Simulation summary

a learned potential, Reuss's bound at 300 K, on a structure that the potential relaxed and DFT didn't gives Al4B6O15 (R3) a Reuss bulk modulus at 300 K by a learned potential of 103.6 GPa.